Crystal  Space group  Method  Remark  Highest zone-center phonon [cm-1]
TiWVC3  P3m1  DFT-PBEsol  without LO-TO splitting  687